First-principles data

| Compound | Symmetry | Method | Remark | Excess enthalpy over a mechanical mixture of R-3m GdLaO2 and R-3m GdLaN2 [meV atom⁻¹] |
|---|---|---|---|---|
| GdLaON | P2/m | AM05+U | doubtful: it includes the strain energy of another functional's geometry | -68.51 |